Calculated properties

Calculations on the ligand transfer F* + Sn(CH3)4 → CH3* + SnF(CH3)3, which hands CH3 to a top Hf atom (originally bonded to 6 F) on HfF<sub>4</sub>(100) slab (surface unit cell of 1.52 nm²) with HSE06-D3(BJ)//r2SCAN+rVV10 (remark: r2SCAN+rVV10 missed its lab check on barriers; a more strongly bound state lies off this path) yield an overall barrier including desorption (largest rise from any state to a later one) of 1.74 eV. Calculations on boron in-diffusion at the Mo/Si-terminated tetragonal MoSi<sub>2</sub>(110) surface (starting at the energetically preferred surface site and ending at the preferred site in the first 2.15 Å below the surface, 1.9 B atoms/nm²) with rev-vdW-DF2 (remark: not checked against measurements; the highest saddle may be that of a move along the surface; the saddle leads to a state with a displaced host atom) yield an overall classical barrier height (ZPE excluded) of 0.21 eV, a barrier zero-point correction ΔZPE of -0.02 eV and a ν<sub>0</sub>(300 °C) of 7.5e+12 s⁻¹. With r2SCAN+rVV10 on rescaled rev-vdW-DF2 geometries, we obtain for outward diffusion of F at the Si-terminated Mo3Si(110) surface (the most weakly bound atom of an adsorbed layer of 10.3 F atoms/nm² (7 per cell), with the others left on the surface, from its most stable site 2.15 to 4.3 Å deep to that up to 2.15 Å deep) (remark: not checked against measurements) an overall classical barrier height (ZPE excluded) of 0.26 eV. With rev-vdW-DF2, we obtain for inward migration of C at Si-terminated MnP-type RhSi(011) (b < a < c setting, C coverage 1.3 nm⁻², lowest-energy site ≤ 2.15 Å deep → lowest-energy site 2.15–4.3 Å deep) (remark: not checked against measurements) an overall classical barrier height (ZPE excluded) of 1.18 eV, a barrier zero-point correction ΔZPE of -0.07 eV and a ν<sub>0</sub>(300 °C) of 1.4e+13 s⁻¹.